{"compound": "orthorhombic ordered InP₀.₁₂₅As₀.₇₅Sb₀.₁₂₅", "space_group": "Fmm2", "system": "neutral Li interstitial, 32-atom host supercell, chemical potentials taken from the elemental phases", "method": "r2SCAN+D3(BJ)-ATM", "remark": "doubtful", "energy of formation [eV]": -0.26}
{"compound": "cubic Sc-Pd-Au-Zn compound ScPdAuZn", "space_group": "F4̄3m", "system": "neutral Pd on the Zn site, 32-atom host supercell, chemical potentials taken from the elemental phases", "method": "r2SCAN+SOC", "energy of formation [eV]": -0.09}